DFT results

Q: What does r2SCAN+rVV10 give for the reaction B-O + H2S → B-SH + H-O of one molecule with one B-O bond in BPSG (Si$_{28}$B$_{6}$P$_{4}$O$_{75}$ model, Si:B:P = 14:3:2) (pre-reactive complex at a 1.36 Å bond chosen as representative, in a 137° B–O–Si bridge, with 3 O on the attacked B and 1 B + 1 Si on the leaving O) (remark: the glass is a bond-switching model)?
A: The distance from the attacked B to the leaving O is 1.35 Å, the distance from the attacked B to the molecule's S is 3.79 Å, the distance from the molecule's S to the transferred H is 1.34 Å and the distance from the leaving O to the transferred H is 4.55 Å.